Simulation summary

Crystal & Case & Functional & Remark & Equilibrium trap charge state with E$_{F}$ at E$_{v}$ of a-HfO$_{2}$ [e] & q(E$_{F}$ = E$_{CBM}$), a-HfO$_{2}$ [e] \\
\hline
Ti on Hf's site near the interface of amorphous HfO2 on amorphous SiO2 & 0.4 Å into the amorphous HfO2 from interface 2, at a site bonded to 7 O & TASK & one site in one model; shallow levels aren't counted; includes a wider rearrangement of the stack & 0.00 & -4 \\
oxygen vacancy (V_O) close to the interface between amorphous HfO$_{2}$ and amorphous Al$_{2}$O$_{3}$ & 5.2 Å into the amorphous HfO2 from interface 2, at a site bonded to 4 Hf & HSE & one site in one model; shallow levels aren't counted; a lower structure may be missing & 2 & -2 \\